Compound & Symmetry & Case & Theory & Remark & Result \\
\hline
baddeleyite-type hafnium oxide & - & Os$_{\mathrm{Hf}}$ center, spin magnetic moments of 1 and 2 μB in charge states +3 and +2, respectively & HISS & the host also self-traps holes; such barriers missed their lab check, and real ones can be far lower & classical capture barrier from the configuration-coordinate curves (hole capture at charge +2) 0.03 eV; Marcus capture barrier (hole capture at charge +2) 0.03 eV \\
a-InGaZnO (In:Ga:Zn = 1:3:6) & - & Ga atom (with a share of the trapped electrons; neighbours O at 1.82, 1.88 and 1.93 Å; nearest metal Ga at 2.35 Å; 4.18 Å from the defect) at interstitial H (charge -1; as a hydroxyl; nearest metals Zn at 2.3 Å, Zn at 2.4 Å, Ga at 2.4 Å, Zn at 2.7 Å and Zn at 2.9 Å) & HSE06 on r2SCAN geometries & such values missed their lab check; a learned potential made the glass; metals trap two of the electrons, and in HSE06 such forms are almost never as stable as charge +1 & quadrupole coupling C_Q of ⁷¹Ga -23.1 MHz; field-gradient asymmetry η 0.85 \\
bare Ru(0001) surface & - & reaction [C4H7O2]* + Ru(EtCp)2 → EtCp* + [C4H7O2]Ru(EtCp)* (Ru(EtCp)2 = bis(ethylcyclopentadienyl)ruthenium) at a full inhibitor layer of butanoic acid (bound by nPrCOOH → C4H7O2* + ½ H2; 6.3 per nm²), less one molecule per cell,, surface cell area 1.57 nm², p = 10 Pa & transition-state theory on optB88-vdW//r2SCAN+rVV10 & not checked against measurements; from a constrained structure, not a true saddle; the final products' energy is unknown; with estimated vibrations & log10 of the net rate per site in s⁻¹, ignoring competing reactions (150 °C) -84.0; log10 of the net rate per site in s⁻¹, ignoring competing reactions (250 °C) -68.3; log10 of the net rate per site in s⁻¹, ignoring competing reactions (350 °C) -57.5 \\
SiO2 on Si(001) & - & Si atom (bonded to 1 H at 1.49 Å and 3 Si at 2.34 to 2.39 Å; 0.9 Å into the Si from the interface) in a stack & PBEsol ΔSCF on HSE06 geometries & atoms' shifts narrowly missed their lab check; one small model of the interface; the frozen core made Si's shifts 12% too large in test molecules & core-level Si 2p binding-energy shift (relative to the mean line inside the Si) 0.29 eV; initial-state part of the Si 2p shift (relative to the mean line inside the Si) -0.03 eV; final-state (screening) part of the Si 2p shift (relative to the mean line inside the Si) 0.32 eV \\
Al$_3$Os$_2$ & I4/mmm & anti-site disordering, long-range order parameter 0.75, where 1 is ordered and 0 random, begun with parallel moments & LDA on PBEsol geometries & - & density of states at the Fermi level 0.37 states/(eV atom); energy above the perfect crystal 0.171 eV/atom \\
pristine InP(110) & - & C atom (bonded to 2 H, O and C) of intact adsorbed EtOH, θ = 0.68 nm⁻² & HSE06 ΔSCF on r2SCAN+rVV10 geometries & not checked against measurements & core-level C 1s binding-energy shift (relative to C bonded to 2 H, O and C in gaseous EtOH) -0.55 eV \\
beta-silicon nitride & - & v$_{\mathrm{N}}$ center, charge +3, on the N site with 3 Si at 1.73 Å, atom: Si with 3 N at 1.66 Å, 2.4 Å from the defect & PBEsol ΔSCF on r2SCAN geometries & such values missed their lab check; the frozen core may make Si's shifts 10 to 20% too large & core-level Si 2p binding-energy shift (relative to the perfect crystal) 2.04 eV \\
copper disulfide & Pnnm & - & PBEsol & not checked against measurements & squared Drude plasma energy (along a) 32.8 eV²; squared Drude plasma energy (along b) 20.1 eV²; squared Drude plasma energy (along c) 24.2 eV² \\
gas-phase dissociative electron attachment e⁻ + AlCl2(OMe) → AlCl(OMe) + Cl⁻ & - & - & PBE0-D3(BJ)//ωB97X-D3(BJ) & not checked against measurements & thermochemical threshold energy at 0 K 1.37 eV \\
gaseous SiI2 & - & name: diiodosilylene & ωB97X-D3(BJ) & - & Si-I distance (center to ligand) 2.442 Å; I-Si-I angle 101 degrees \\
a-InGaZnO (In:Ga:Zn = 1:1:2) & - & O atom (neighbours Zn at 1.88 Å (which has 3 O), Zn at 1.98 Å (4 O), Zn at 2.07 Å (4 O), In at 2.17 Å (6 O); 3.48 Å from the defect) at an O vacancy holding one H (charge -1; as H on metal; the missing O was bonded to 2 In and 2 Zn; nearest metals In at 1.7 Å, Zn at 1.9 Å, Zn at 2.0 Å, Zn at 2.6 Å and Zn at 3.3 Å) & r²SCAN & such values missed their lab check; a learned potential made the glass; it may ionize in a larger cell; metals trap two of the electrons, and in HSE06 such forms are almost never as stable as charge +1; includes a lasting rearrangement of the glass & quadrupole coupling C_Q of ¹⁷O 1.94 MHz; field-gradient asymmetry η 0.43 \\
the gas-phase dissociative ionization e⁻ + SiF3(NMe2) → SiF2(NMe2)⁺ + F + 2 e⁻ & - & - & ωB97M-V//ωB97X-D3(BJ) & not checked against measurements & thermochemical threshold energy at 0 K 14.00 eV \\
amorphous In-Ga oxide (In:Ga = 1:1) & - & In atom (neighbours O at 2.05, 2.06, 2.13, 2.17 and 2.20 Å; nearest metal Ga at 3.07 Å), defect-free, quenched sample 2 & HSE06 ΔSCF on r2SCAN geometries & not checked against measurements; a learned potential made the glass & core-level In 3d binding-energy shift (relative to its element's mean in the defect-free film) -0.13 eV \\
O vacancy in the vicinity of the a-InGaZnO$_4$/a-SiO$_2$ interface & - & 2.2 Å deep in the a-InGaZnO$_4$ layer measured from interface 1, bonded to 1 Ga, 1 In and 1 Zn & TASK & one site in one model; shallow levels aren't counted; a lower structure may be missing & stable charge with the Fermi level at the VBM of amorphous InGaZnO4 2 e; stable charge with the Fermi level at the CBM of amorphous InGaZnO4 0.00 e \\
Si(100)-(2×1):H (one H on each dimer atom) with 0.8 H per nm² replaced by F & - & simulation cell with a 1.18 nm² cross-section parallel to the surface & r2SCAN+rVV10 & this method missed its lab check on level shifts & shift of the vacuum level from the unmodified surface (against the potential deep in the slab) 0.19 eV \\
anatase (titanium dioxide) & - & Al$_{\mathrm{Ti}}$ center, charge +1, spin 1, about Cs symmetry, nucleus: O with 3 Ti at 1.91 to 2.00 Å, 2.73 Å from the atom with the most spin, mean of 2 alike & PBEsol on HSE06 geometries & a lower, rearranged state exists & isotropic ¹⁷O hyperfine coupling a -3.23 MHz; axial ¹⁷O hyperfine coupling b (A∥ = a + 2b) -4.22 MHz; net spin on the atom (in its Voronoi cell) 0.053 electrons \\